{"formula": "BaAlSnH", "sg": "P3m1, No. 156", "xc": "LDA", "electron effective mass [m_e]": 0.37}
{"formula": "InHCl", "sg": "Immm, No. 71", "case": "at the lattice parameters of InHBr", "xc": "PBEsol", "remark": "without LO-TO splitting", "highest zone-center phonon [cm-1]": 4165}
{"formula": "Pd₂Cd₃", "sg": "P3̄m1, No. 164", "xc": "HSE06", "density of states within about 0.2 eV of the Fermi level [states/eV per atom]": 0.287}
{"formula": "Al3InSi2S2", "sg": "C2", "xc": "r2SCAN", "formation energy [eV/atom]": -0.4}
{"formula": "MgScZr₂", "sg": "Pmm2, No. 25", "xc": "r2SCAN", "volume [Å³/atom]": 23}
{"formula": "Ca₂Zn₄AlGa₃", "sg": "C222, No. 21", "xc": "PBEsol", "formation energy [eV/atom]": -0.3}
{"formula": "Hf₂C", "sg": "P3̄m1, No. 164", "xc": "PET-MAD-S 1.6 (machine-learned potential)", "formation energy [eV/atom]": -0.8}
{"formula": "LaSc₂Mg₃", "sg": "P4/mmm, No. 123", "xc": "rMS-RPBEl", "volume [Å³/atom]": 26}
{"formula": "BaIr₂Sb₂", "sg": "I4/mmm, No. 139", "xc": "HISS", "volume [Å³/atom]": 24}
{"formula": "NbOsAs", "sg": "F-43m", "xc": "HSE06", "bulk modulus [GPa]": 224}
{"formula": "KCa₂InCl₆", "sg": "R3, No. 146", "xc": "PET-MAD-S 1.6 (machine-learned potential)", "elastic constant C44 [GPa]": 12.38, "Poisson's ratio (Hill average)": 0.325, "longitudinal speed of sound in a polycrystal [km/s]": 3.862, "transverse speed of sound in a polycrystal [km/s]": 1.965, "elastic Debye temperature [K]": 211.1}
{"formula": "CoPt₄Ni", "sg": "P4/mmm, No. 123", "case": "uniaxially strained by +2.25% along [100], zero transverse strain", "xc": "r2SCAN", "remark": "without LO-TO splitting", "highest zone-center phonon [cm-1]": 238}
{"formula": "RuCu₄Al₅", "sg": "P4/mmm, No. 123", "xc": "HSE06", "calculated band gap [eV]": 0.0}
{"formula": "ZrSnGe2O8", "sg": "Imm2", "xc": "HSE06+BSE", "refractive index at 589 nm with excitons": 2.082}
{"formula": "Zr2PSe2", "sg": "C2/m", "xc": "r2SCAN", "density of states within about 0.4 eV of the Fermi level [states/eV per atom]": 0.306}
{"formula": "Sr₅CaMg₂Ag₄", "sg": "I4/mmm, No. 139", "xc": "HSE06", "density of states within about 0.4 eV of the Fermi level [states/eV per atom]": 0.689}
{"formula": "1T-vanadium diselenide", "case": "uniaxial strain ε = -2% along [0001]", "xc": "rVV10", "magnetic moment [μB/atom]": 0.3}
{"formula": "BaPtSO6", "sg": "P312", "xc": "r2SCAN", "remark": "without LO-TO splitting", "highest zone-center phonon [cm-1]": 745}
{"formula": "PbCdSnTe₃", "sg": "Imm2, No. 44", "xc": "HSEsol", "density of states within about 0.2 eV of the Fermi level [states/eV per atom]": 0.074}
{"formula": "AlSiO₃", "sg": "P3̄1m, No. 162", "xc": "AM05", "electron effective mass [m_e]": 1.07}
{"formula": "YHfAu₄", "sg": "P4/mmm, No. 123", "xc": "rev-vdW-DF2", "formation energy [eV/atom]": -0.8}
{"formula": "ordered Sb₂S₀.₅Se₂.₅", "sg": "C2/m, No. 12", "xc": "PET-MAD-S 1.6 (machine-learned potential)", "bulk modulus [GPa]": 24}
{"formula": "TiSnPtS₆", "sg": "P3m1, No. 156", "case": "at the lattice parameters of HfSnPtS₆", "xc": "rVV10", "calculated band gap [eV]": 0.2}
{"formula": "Sn₃Pb₃Si₂", "sg": "P3m1, No. 156", "case": "-0.5% biaxial strain parallel to (0001)", "xc": "WC", "density of states within about 0.2 eV of the Fermi level [states/eV per atom]": 0.239}